Computed values

According to r²SCAN, rubidium potassium manganese fluoride (Rb₂KMn₃F₉) (P6₃/mmc) has a largest local magnetic moment (spin contribution) of 4.590 Bohr magnetons.
According to GGA-PBEsol, intermetallic PtCuNi (F4̄3m) has a crystal density of 12.37 g/cm³, an average nearest-neighbor distance ⟨d_NN⟩ of 2.401 Å, an a of 5.544 Å and an average distance from the Ni site to its 4 nearest neighbors of 2.401 Å.